Computed values

crystal & case & method & e²qQ/h for ⁶⁹Ga [MHz] & atomic spin population (Voronoi partitioning) [electrons] \\
\hline
GaN & molybdenum interstitial ($\mathrm{Mo_{i}}$), charge +1, spin 1/2, about C3v symmetry, nucleus: Ga with 4 N at 1.82 to 2.20 Å and 1 Mo at 2.30 Å, 2.3 Å from the atom with the most spin, mean of 3 alike & PBEsol on HSE06 geometries & -79.3 & 0.006 \\